Computed values

- Si-site-doped SiGe (F-43m) with 3.7×10²⁰ Be atoms per cm³ (1.56% of that sublattice), ordered alloy, periodic array of neutral dopants, at the undoped r2SCAN lattice, no spin-orbit coupling: DFT-r2SCAN (remark: not checked against measurements) computed band gap of the undoped host 0.774 eV
- 2H-phase MoSe2 (P63/mmc) with 1% I-for-Se substitution (dopant concentration 3.2×10²⁰ cm⁻³), bulk layered crystal, periodic array of neutral dopants, at the undoped r2SCAN+rVV10 lattice, no spin-orbit coupling: r²SCAN on r²SCAN+rVV10 geometries (remark: not checked against measurements) computed band gap of the undoped host 0.998 eV
- 2H-MoTe2 (P63/mmc) with Ru on 4.17% of the Mo sites (5.4×10²⁰ cm⁻³), bulk layered crystal, periodic array of neutral dopants, at the undoped r2SCAN+rVV10 lattice, site symmetry mm2, no spin-orbit coupling: TASK on r²SCAN+rVV10 geometries (remark: not checked against measurements) computed band gap of the undoped host 1.085 eV
- V-doped β-Ga2O3 (C2/m, 4.17% of Ga sites substituted, 1.6×10²¹ cm⁻³), periodic array of neutral dopants, site beside 6 O, at the undoped r2SCAN lattice, site symmetry m, no spin-orbit coupling: HSE06 on r²SCAN geometries (remark: not checked against measurements) computed band gap of the undoped host 4.149 eV